DFT results

| Formula | Symmetry | Functional | Remark | Top optical phonon [cm-1] |
|---|---|---|---|---|
| trigonal Al2GaP2Sb | P3m1, No. 156 | PET-OMat-S (machine-learned potential) | without LO-TO splitting | 413 |